Calculated properties

1. zinc-blende AlAs [F-43m], Sn on As's site, charge -1, no free-carrier scattering, 1e20 defects/cm³: PBEsol (partly with r²SCAN force constants) + T-matrix and Boltzmann transport (remark: the same calculation in r2SCAN missed its lab check on dopants that give free carriers; the defect's scattering is probably a little low) lattice thermal conductivity at 200 K 51.5 W/(m K), lattice thermal conductivity at 400 K 28.1 W/(m K), lattice thermal conductivity at 600 K 19.3 W/(m K)
2. reaction TaN* → Ta* + N* on N-terminated ε-TaN(10-11): rev-vdW-DF2 (remark: this method missed its lab check; the barrier may be far too high, as the path may not begin at the reactant's lowest pose) activation barrier from the adsorbed reactant 1.68 eV
3. amorphous In-Ga oxide (In:Ga = 1:2), In atom (bonded to 4 O at 2.02 to 2.13 Å), defect-free, quenched sample 1: r²SCAN with semicore states (remark: such values missed their lab check, which had only other elements; a learned potential made the glass; the sign means little, as η is near 1) quadrupole coupling C_Q of ¹¹⁵In 297 MHz
4. 5-atom Cu cluster on Ru(0001), with a full layer of H in fcc hollows, putative global minimum, unreacted with the surface: RPBE (remark: the same calculation in r2SCAN+rVV10 missed its lab check; rests on an intact structure that is metastable against reacting with the surface) energy to detach one atom as an isolated adatom 0.40 eV, energy to split into adsorbed clusters of 3 and 2 atoms 0.76 eV
5. bare Co(0001) surface, surface Co atom (bonded to 9 Co, and to S of the adsorbate; 0.1 Å above the adsorbate-free surface's top heavy atom; one of 2 alike) beside intact adsorbed EtSH, surface concentration Γ = 1.19 nm⁻²: r²SCAN+rVV10 (remark: at best metastable, as a reacted form is lower) shortest bond length Co-Co 2.43 Å, longest bond length Co-Co 2.54 Å, bond length Co-S (to the adsorbate) 2.19 Å
6. dehydrated amorphous SiO2 with strained, exposed Si sites and 1.4 free OH/nm², Si atom (bonded to 3 H and N) of intact adsorbed SiH3(NiPr2), surface concentration Γ = 0.69 nm⁻²: r²SCAN on r²SCAN+rVV10 geometries (remark: one small patch, and a learned potential made the glass; the surface is metastable, as it has a lower form; at best metastable, as a reacted form is lower) Bader charge of Si (ground state) 2.72 e, Bader charge of Si (with the core hole, counting its charge) 1.95 e, adsorbate's gain of Bader electrons with the core hole (which overstates the charge transfer) 0.13
7. gas-phase reaction AlCl → Al + Cl: a collision-limit estimate on PBE0-D3(BJ) (remark: not checked against measurements) log10 of an upper bound on the high-pressure rate constant in s⁻¹ (200 °C) -39.6, log10 of an upper bound on the high-pressure rate constant in s⁻¹ (300 °C) -30.0, log10 of an upper bound on the high-pressure rate constant in s⁻¹ (400 °C) -23.3
8. *MoF6 → *MoF5 + *F over Mo(111): RPBE//rev-vdW-DF2 (remark: the saddle is mainly another motion than the bond's breaking) activation barrier from the adsorbed reactant 0.35 eV, energy of the transition state relative to the gas-phase reactant -2.26 eV